We ran r2SCAN on r2SCAN+rVV10 geometries on reacted tricarbonyl(2,3-dimethylbutadiene)ruthenium (split into C8H10O2Ru (on Mo) and CO (on Mo)) on uncovered (110) face of molybdenum (adsorbate coverage of 0.89 per nm²) (remark: other products may be lower) and found that its work function with the adsorbate present is 4.05 eV.